Simulation summary

- BaGeF6 in R-3: LDA (remark: doubtful) hole mass (harmonic mean over directions) 6.237 m_e